Simulation summary

Compound, System, Functional, Remark, Log10 of the uptake rate on hydroxylated Si over that on SiO2 (150 °C), Log10 of the uptake rate on hydroxylated Si over that on SiO2 (250 °C), Log10 of the uptake rate on hydroxylated Si over that on SiO2 (350 °C)
"partially OH-terminated Si(100)-(2×1) (one OH plus one H per dimer, every OH on the same side of the row) relative to amorphous SiO₂ with 4.1 OH per nm²", "initial uptake of tetrakis(ethylmethylamido)hafnium with no inhibitor, P_prec = 10 Pa", transition-state theory on rev-vdW-DF2//r²SCAN+rVV10 (no better than guessing on published processes), "this method missed its lab check on sticking probabilities; first steps on ideal surfaces, not a film's selectivity; one patch of a glass that a learned potential made; the slab has a lower form; this approach missed its lab check on selectivity; uptake on SiO2 may be too high; uptake on hydroxylated Si may be too high", 0.0, 0.0, 0.0